Relaxed structures from a DFT study of the aqueous equilibrium [Hf(C5H7O2)(OH)(H2O)4]²⁺ + C5H8O2 ⇌ [Hf(C5H7O2)2(H2O)4]²⁺ + H2O; ligand, in any protonation state: acetylacetonate

They can include metastable forms and fragments. Learned potentials proposed many of the starting structures.

A dissolved species (10 C, 22 H, 1 Hf and 8 O atoms, charge +2, singlet), relaxed in B3LYP-D4 in a continuum of water:
41
pbc="F F F"
Hf 1.1 0.362 -0.567
C 1.475 -3.593 1.463
C 0.979 -2.188 1.315
O 1.547 -1.483 0.398
C -0.028 -1.683 2.147
C -0.425 -0.337 2.126
C -1.411 0.193 3.121
O 0.033 0.514 1.28
H 1.326 -4.128 0.51
H 2.56 -3.576 1.657
H 0.964 -4.13 2.271
H -0.458 -2.34 2.901
H -0.954 1.03 3.674
H -2.279 0.6 2.577
H -1.745 -0.578 3.826
C -2.146 3.374 -1.116
C -1.576 1.992 -1.041
O -0.292 1.911 -1.023
C -2.411 0.866 -1.014
C -1.92 -0.447 -1.074
C -2.85 -1.617 -1.171
O -0.665 -0.727 -1.065
H -3.242 3.371 -1.143
H -1.798 3.953 -0.244
H -1.754 3.879 -2.014
H -3.488 1.018 -1.037
H -2.672 -2.284 -0.312
H -2.614 -2.192 -2.082
H -3.903 -1.31 -1.19
O 1.506 -0.922 -2.416
O 2.035 2.013 0.7
O 3.396 0.016 -0.639
O 1.999 1.746 -2.17
H 0.987 -1.741 -2.474
H 2.429 -1.157 -2.609
H 2.533 2.723 0.26
H 1.433 2.44 1.332
H 3.681 -0.728 -0.083
H 4.013 0.747 -0.464
H 2.934 1.743 -2.432
H 1.7 2.67 -2.177

A dissolved species (10 C, 20 H, 1 Hf and 7 O atoms, charge +2, singlet), relaxed in B3LYP-D4 in a continuum of water:
38
pbc="F F F"
Hf 0.651 0.319 0.131
C -1.815 -3.169 -0.993
C -0.529 -2.472 -0.686
O -0.619 -1.195 -0.474
C 0.684 -3.161 -0.643
C 1.925 -2.544 -0.388
C 3.193 -3.337 -0.402
O 2.041 -1.29 -0.139
H -2.516 -3.016 -0.155
H -2.273 -2.705 -1.882
H -1.673 -4.242 -1.167
H 0.675 -4.23 -0.843
H 3.877 -2.909 -1.153
H 3.689 -3.24 0.578
H 3.018 -4.397 -0.624
C -1.919 3.017 -2.308
C -1.463 2.371 -1.039
O -0.468 1.556 -1.148
C -2.088 2.646 0.183
C -1.688 2.061 1.392
C -2.378 2.389 2.678
O -0.719 1.213 1.473
H -1.074 3.565 -2.757
H -2.759 3.702 -2.145
H -2.211 2.233 -3.026
H -2.92 3.347 0.195
H -2.782 1.462 3.116
H -1.638 2.787 3.391
H -3.188 3.116 2.54
O 1.985 0.875 -1.573
O 2.127 1.676 1.124
O 0.78 -0.747 2.117
H 2.909 0.574 -1.598
H 1.952 1.768 -1.955
H 2.15 1.751 2.093
H 3.044 1.743 0.808
H 1.582 -1.228 2.379
H 0.436 -0.289 2.903

A dissolved species (10 C, 22 H, 1 Hf and 8 O atoms, charge +2, singlet), relaxed in B3LYP-D4 in a continuum of water:
41
pbc="F F F"
Hf 0.856 0.895 0.373
C -2.69 2.636 -1.718
C -1.991 1.695 -0.788
O -0.76 1.967 -0.53
C -2.662 0.6 -0.226
C -2.083 -0.223 0.751
C -2.873 -1.304 1.421
O -0.865 -0.092 1.141
H -2.645 3.656 -1.302
H -3.737 2.353 -1.886
H -2.153 2.656 -2.681
H -3.705 0.436 -0.493
H -2.375 -2.271 1.241
H -2.867 -1.136 2.51
H -3.908 -1.349 1.059
C -0.291 -2.065 -2.759
C 0.346 -1.628 -1.476
O 0.444 -0.356 -1.303
C 0.813 -2.564 -0.543
C 1.52 -2.196 0.61
C 2.123 -3.231 1.51
O 1.71 -0.971 0.953
H -1.315 -1.659 -2.803
H -0.324 -3.157 -2.855
H 0.265 -1.633 -3.607
H 0.699 -3.623 -0.768
H 3.21 -3.06 1.579
H 1.711 -3.108 2.526
H 1.933 -4.251 1.156
O 1.936 1.742 -1.45
O 1.042 1.067 2.65
O 0.998 3.113 0.962
O 3.083 1.369 0.879
H 1.516 1.535 -2.302
H 2.147 2.691 -1.462
H 0.612 1.835 3.063
H 0.756 0.287 3.155
H 1.875 3.499 1.123
H 0.506 3.734 0.401
H 3.728 1.143 0.188
H 3.415 0.968 1.699

A dissolved species (10 C, 22 H, 1 Hf and 8 O atoms, charge +2, singlet), relaxed in B3LYP-D4 in a continuum of water:
41
pbc="F F F"
Hf -0.133 -1.196 -0.471
C -3.983 0.608 0.91
C -2.639 0.62 0.251
O -2.099 -0.53 0.051
C -2.032 1.823 -0.135
C -0.84 1.867 -0.87
C -0.291 3.162 -1.381
O -0.162 0.814 -1.165
H -4.396 1.617 1.032
H -4.676 -0.006 0.311
H -3.894 0.123 1.897
H -2.555 2.757 0.066
H -0.193 3.107 -2.478
H 0.723 3.305 -0.973
H -0.922 4.017 -1.109
C 0.874 1.267 3.1
C 1.171 0.568 1.81
O 0.263 -0.24 1.387
C 2.378 0.782 1.13
C 2.743 0.053 -0.011
C 4.097 0.213 -0.63
O 1.959 -0.796 -0.577
H 1.689 1.933 3.409
H 0.693 0.515 3.886
H -0.057 1.846 2.986
H 3.099 1.478 1.556
H 4.716 0.94 -0.091
H 4.605 -0.766 -0.648
H 3.977 0.533 -1.678
O -0.637 -2.656 1.213
O -1.691 -2.541 -1.511
O 0.346 -1.334 -2.711
O 0.859 -3.265 -0.868
H -0.895 -2.233 2.05
H -1.292 -3.352 1.037
H -2.584 -2.514 -1.13
H -1.471 -3.475 -1.665
H -0.411 -1.443 -3.31
H 0.881 -0.606 -3.072
H 1.196 -3.736 -0.087
H 1.586 -3.258 -1.512

A dissolved species with 12 outer waters (10 C, 46 H, 1 Hf and 20 O atoms, charge +2, singlet), relaxed in B3LYP-D4 in a continuum of water:
77
pbc="F F F"
Hf -0.496 0.401 0.456
C -4.015 2.869 1.718
C -2.694 2.637 1.048
O -2.333 1.409 0.931
C -1.929 3.709 0.571
C -0.748 3.529 -0.169
C -0.026 4.703 -0.761
O -0.23 2.379 -0.394
H -4.273 3.933 1.775
H -4.801 2.328 1.166
H -3.982 2.442 2.734
H -2.309 4.72 0.705
H 0.072 4.56 -1.849
H 0.994 4.738 -0.345
H -0.537 5.652 -0.558
C 0.845 3.184 3.726
C 1.039 2.3 2.53
O 0.039 1.574 2.2
C 2.264 2.278 1.843
C 2.523 1.384 0.796
C 3.882 1.306 0.168
O 1.64 0.575 0.331
H 1.742 3.77 3.962
H 0.571 2.563 4.594
H -0.001 3.863 3.533
H 3.069 2.922 2.19
H 4.589 2.012 0.62
H 4.269 0.28 0.269
H 3.793 1.511 -0.911
O -0.993 -0.783 2.272
O -2.317 -0.842 -0.237
O -0.355 0.165 -1.753
O 0.406 -1.725 0.114
H -0.264 -0.845 2.954
H -1.422 -1.675 2.204
H -3.08 -0.86 0.411
H -2.15 -1.777 -0.451
H -0.591 -0.7 -2.179
H 0.48 0.486 -2.192
H 0.918 -2.075 0.892
H 1.076 -1.72 -0.628
O 1.924 -0.282 -5.408
H 1.205 0.013 -5.987
H 1.646 -1.172 -5.082
O -3.463 -0.569 -2.876
H -3.213 -0.508 -1.931
H -4.349 -0.96 -2.876
O 4.05 -2.475 0.204
H 3.507 -2.256 -0.592
H 4.513 -3.296 -0.017
O -1.423 -3.607 -0.554
H -1.186 -4.524 -0.758
H -0.588 -3.141 -0.309
O 1.21 -2.637 -4.174
H 1.252 -3.504 -4.604
H 0.274 -2.521 -3.879
O 1.1 -0.987 3.896
H 0.963 -1.452 4.735
H 1.579 -1.626 3.318
O -2.331 -3.132 2.052
H -2.207 -3.85 2.691
H -2.075 -3.492 1.172
O -4.283 -1.238 1.513
H -4.32 -0.566 2.211
H -3.758 -1.976 1.895
O 2.317 -1.735 -1.79
H 2.03 -2.219 -2.597
H 2.365 -0.798 -2.084
O 2.057 -2.712 2.01
H 1.923 -3.649 2.216
H 2.859 -2.675 1.421
O -1.18 -2.116 -3.003
H -1.329 -2.761 -2.281
H -2.06 -1.708 -3.172
O 1.955 0.782 -2.923
H 2.405 1.635 -2.839
H 1.965 0.535 -3.885

A dissolved species with 12 outer waters (10 C, 46 H, 1 Hf and 20 O atoms, charge +2, singlet), relaxed in B3LYP-D4 in a continuum of water:
77
pbc="F F F"
Hf 0.425 0.541 -0.066
C -3.526 2.325 1.164
C -2.18 2.325 0.501
O -1.593 1.191 0.423
C -1.631 3.514 -0.009
C -0.445 3.535 -0.754
C 0.049 4.804 -1.382
O 0.273 2.49 -0.961
H -3.99 3.319 1.17
H -4.187 1.612 0.644
H -3.417 1.964 2.2
H -2.193 4.439 0.104
H 0.151 4.657 -2.469
H 1.055 5.027 -0.99
H -0.618 5.653 -1.186
C 1.112 3.547 3.176
C 1.513 2.721 1.991
O 0.733 1.75 1.691
C 2.687 3.004 1.276
C 3.177 2.172 0.262
C 4.519 2.434 -0.353
O 2.542 1.14 -0.177
H 1.835 4.343 3.393
H 1.007 2.891 4.056
H 0.122 3.989 2.982
H 3.297 3.849 1.592
H 4.976 3.356 0.028
H 5.188 1.584 -0.141
H 4.411 2.496 -1.448
O -0.091 -0.71 1.71
O -1.01 -0.811 -1.077
O 1.059 0.282 -2.249
O 1.544 -1.402 -0.186
H -0.479 -0.237 2.498
H -0.682 -1.503 1.57
H -1.936 -0.951 -0.744
H -0.696 -1.668 -1.466
H 0.335 0.299 -2.946
H 1.733 0.918 -2.531
H 1.613 -2.077 0.535
H 2.385 -1.438 -0.695
O -1.26 0.276 3.902
H -1.903 0.968 3.686
H -1.796 -0.542 4.054
O -4.469 -2.239 -2.621
H -3.651 -2.209 -3.176
H -5.083 -1.615 -3.038
O -2.068 -2.188 -3.977
H -2.072 -2.682 -4.812
H -1.461 -2.682 -3.377
O 4.006 -1.003 -1.26
H 4.144 -0.976 -2.219
H 3.69 -0.108 -1.006
O 2.026 -3.479 1.439
H 2.038 -3.396 2.404
H 2.975 -3.488 1.145
O -0.165 -4.556 0.2
H -0.229 -5.521 0.26
H 0.678 -4.305 0.651
O -3.477 -1.416 -0.252
H -3.997 -0.681 0.107
H -3.93 -1.7 -1.091
O -2.461 -2.18 4.103
H -3.423 -2.232 4.205
H -2.281 -2.491 3.184
O -0.807 0.278 -4.129
H -1.292 -0.583 -4.105
H -1.481 0.952 -3.954
O -0.279 -3.18 -2.149
H 0.629 -3.15 -2.487
H -0.245 -3.772 -1.355
O -1.799 -2.76 1.494
H -1.329 -3.499 1.041
H -2.469 -2.418 0.861
O 4.508 -3.262 0.356
H 4.424 -2.446 -0.183
H 5.244 -3.091 0.962
